Calculated properties

Calculations on GaAlS2Se (space group Cm) with r2SCAN yield a shortest bond length from S to its first coordination sphere of 2.180 Å and a longest S bond length in the first coordination shell of 2.329 Å.

With r2SCAN, we obtain for Cu2HgSiSTe2Se (space group Cm) a shortest bond length from S to its first coordination sphere of 2.138 Å and a longest S bond length in the first coordination shell of 2.296 Å.

Calculations on CdHgZn2S4 (space group Cm) with r2SCAN yield a shortest bond length from S to its first coordination sphere of 2.320 Å and a longest S bond length in the first coordination shell of 2.552 Å.

Calculations on Ac4Se3STe2 (space group Cm) with PBEsol yield a shortest bond length from S to its first coordination sphere of 2.934 Å and a longest S bond length in the first coordination shell of 3.011 Å.

Calculations on Cs2Cd2SSe2 (space group C2/m) with HSE06 yield a shortest bond length from S to its first coordination sphere of 2.489 Å and a longest S bond length in the first coordination shell of 2.489 Å.

With PBEsol, we obtain for Ba2YAg5S6 (space group C2/m) a shortest bond length from S to its first coordination sphere of 2.372 Å and a longest S bond length in the first coordination shell of 3.239 Å.

Calculations on HfZrS2Te2 (space group Cm) with r²SCAN+D3(BJ) yield a shortest bond length from S to its first coordination sphere of 2.512 Å and a longest S bond length in the first coordination shell of 2.565 Å.

Calculations on PbSnSSe (space group P2/m) with r2SCAN yield a shortest bond length from S to its first coordination sphere of 2.965 Å and a longest S bond length in the first coordination shell of 3.036 Å.

Calculations on Al4S4TeSe (space group Cm) with r²SCAN+D3(BJ) yield a shortest bond length from S to its first coordination sphere of 2.218 Å and a longest S bond length in the first coordination shell of 2.387 Å.

Calculations on Y6C3Se2S (space group C2/m) with r2SCAN yield a shortest bond length from S to its first coordination sphere of 2.861 Å and a longest S bond length in the first coordination shell of 2.873 Å.

Calculations on CdHgS2 (space group C2) ((010) in-plane biaxial strain of +2.4%, no out-of-plane cell relaxation) with r2SCAN (remark: doubtful: two programs disagree under PBEsol) yield a shortest bond length from S to its first coordination sphere of 2.402 Å.

Calculations on C2Cl4S2 (space group P21/c) with r²SCAN+D3(BJ) yield a shortest bond length from S to its first coordination sphere of 1.820 Å and a longest S bond length in the first coordination shell of 1.821 Å.

Calculations on Ag6AsPS8 (space group Pm) with HSE06 yield a shortest bond length from S to its first coordination sphere of 2.048 Å and a longest S bond length in the first coordination shell of 2.596 Å.

Calculations on Pb4SSe2Te (space group P2/m) with r2SCAN yield a shortest bond length from S to its first coordination sphere of 3.065 Å and a longest S bond length in the first coordination shell of 3.076 Å.

With PBEsol, we obtain for Sn5S2Te3 (space group Cm) a shortest bond length from S to its first coordination sphere of 2.851 Å and a longest S bond length in the first coordination shell of 2.956 Å.

With r2SCAN, we obtain for ZnCdSSe (space group Cm) a shortest bond length from S to its first coordination sphere of 2.319 Å and a longest S bond length in the first coordination shell of 2.545 Å.

With r²SCAN+D3(BJ), we obtain for In4SeS3 (space group Cm) a shortest bond length from S to its first coordination sphere of 2.520 Å and a longest S bond length in the first coordination shell of 2.533 Å.

Calculations on Sn3Pb3S2Se4 (space group C2) with r2SCAN yield a shortest bond length from S to its first coordination sphere of 2.736 Å and a longest S bond length in the first coordination shell of 3.231 Å.

Calculations on Al2S2IBr (space group Cm) with HSE06+D3 yield a shortest bond length from S to its first coordination sphere of 2.305 Å and a longest S bond length in the first coordination shell of 2.312 Å.